SrHOI (space group P63mc) was studied in DFT (PBEsol), where its hole mass (harmonic mean over directions) equals 0.797 m_e, its shear modulus (Hill average) equals 13.51 GPa, its Young's modulus (Hill average) equals 35.76 GPa, its elastic constant C11 equals 60.71 GPa and its elastic constant C12 equals 27.32 GPa. MgAl<sub>2</sub>Te<sub>4</sub> (space group R-3m) was studied in PET-OMat-S+D3(BJ) (machine-learned potential) (remark: without LO-TO splitting), where its highest zone-center phonon equals 394 cm⁻¹. HfZr<sub>2</sub>MoN<sub>4</sub> (space group P-6m2) was studied in PET-MAD-S 1.6 (machine-learned potential), where its lowest optical phonon at the zone centre (negative if imaginary) equals 97.75 cm⁻¹. HgSiN2 (space group I-42d) was studied in PET-OMAD-S (machine-learned potential) (remark: without LO-TO splitting), where its highest zone-center phonon equals 887 cm⁻¹. BaSrZnSi (space group R3m) was studied in DFT (PBEsol), where its bulk modulus equals 25 GPa. Within r2SCAN meta-GGA, CdSiCl<sub>6</sub> (space group R-3) is found to have a lowest optical phonon at the zone centre (negative if imaginary) of 70.85 cm⁻¹, a mean electronic relative permittivity of 3.685, a long-wavelength refractive index (mean over directions) of 1.920 and a birefringence (extraordinary less ordinary index) of 0.045. Co7Ga (space group Fm-3m) was studied in r2SCAN meta-GGA, where its lowest optical phonon at the zone centre (negative if imaginary) equals 128.7 cm⁻¹. Within DFT-LDA, Lu<sub>2</sub>PbI<sub>2</sub> (space group R-3m) (-0.75% (0001) biaxial strain) is found to have a calculated band gap of 0.00 eV. Within optPBE-vdW, CaNiIn<sub>2</sub> (space group Cmcm) is found to have a density of states within about 0.4 eV of the Fermi level of 0.503 states/eV per atom. Within r2SCAN+D3(BJ)-ATM, Sc2AlF9 (space group P-3m1) is found to have a mean electronic relative permittivity of 2.046, a long-wavelength refractive index (mean over directions) of 1.431 and a birefringence (extraordinary less ordinary index) of 0.001. Sr3OS2 (space group P-3m1) was studied in r2SCAN meta-GGA, where its volume equals 23.8 Å³ per atom. Within DD-RSH-CAM, In<sub>2</sub>P<sub>2</sub>S<sub>2</sub>Te<sub>5</sub>Se (space group P1) (under uniaxial strain of -0.5% in the [010] direction) is found to have a calculated band gap of 1.53 eV. Within DFT-LDA, RbAg<sub>2</sub>YCl<sub>6</sub> (space group R-3) (remark: doubtful) is found to have a hole mass (harmonic mean over directions) of 2.677 m_e. Within PET-MAD-S 1.6 (machine-learned potential), Na3HF2 (space group P-3m1) is found to have a shear modulus (Hill average) of 29.61 GPa, a Young's modulus (Hill average) of 70.39 GPa, an elastic constant C11 of 76.56 GPa, an elastic constant C12 of 16.91 GPa, an elastic constant C13 of 19.63 GPa and an elastic constant C33 of 73.67 GPa. Within WC, Cd<sub>2</sub>CuZnO<sub>4</sub> (space group P-42m) (remark: doubtful: the run may have ended in a false, metastable or unconverged electronic or spin state) is found to have a density of states within about 0.4 eV of the Fermi level of 0.451 states/eV per atom and a largest spin moment on one atom of 0.000 μB. Within DFT-LDA, HfSnSe<sub>2</sub>Te<sub>2</sub> (space group P-3m1) (under uniaxial strain of -3.6% in the [0001] direction) is found to have a density of states within about 0.2 eV of the Fermi level of 0.192 states/eV per atom. Sb<sub>4</sub>AlNAs<sub>4</sub> (space group I-4) was studied in r2SCAN meta-GGA, where its density equals 5.510 g/cm³, its mean distance to the nearest neighbour equals 2.349 Å, its lattice constant a equals 8.283 Å, its lattice constant c equals 7.272 Å and its mean distance from the Al site to its 4 nearest neighbours equals 2.453 Å. HfTiMnIr (space group P4mm) was studied in r2SCAN+rVV10, where its density of states within about 0.2 eV of the Fermi level equals 0.186 states/eV per atom and its mean Fermi velocity equals 4.029 10⁵ m/s. Within r2SCAN meta-GGA, MgMnP (space group P4/nmm) (remark: without LO-TO splitting) is found to have a highest zone-center phonon of 338 cm⁻¹. Within HSE06 hybrid DFT, Rh<sub>2</sub>PdAuNi<sub>4</sub>Ge<sub>4</sub> (space group I4mm) is found to have a volume of 13.3 Å³ per atom. SnCd<sub>2</sub>Zn<sub>2</sub>Te<sub>5</sub> (space group R3m) was studied in PET-OMat-S (machine-learned potential), where its volume equals 35.3 Å³ per atom. Within HSE06 hybrid DFT, Ti<sub>4</sub>GaC<sub>2</sub>As (space group P-6m2) (remark: doubtful: it includes the strain energy of another functional's geometry) is found to have a formation energy of -0.96 eV per atom. IGZO (space group R3m) (-1% (10-10) biaxial strain) was studied in PBEsol on HSE06 bands+SOC, where its electron mobility at 300 K (mean over directions) equals 322.3 cm²/(V s), its electron mobility at 300 K (in the strained plane, on average) equals 310.8 cm²/(V s) and its electron mobility at 300 K (normal to the strained plane) equals 345.5 cm²/(V s). Measurements on InGaZnO4 (amorphous) find an electron mobility of 15 cm²/(V s) (Hall mobility, high-quality film, as deposited, 3-5e19 carriers per cm3). BiSbSTeSe (space group Cm) was studied in BEEF-vdW, where its hole mass (harmonic mean over directions) equals 0.368 m_e.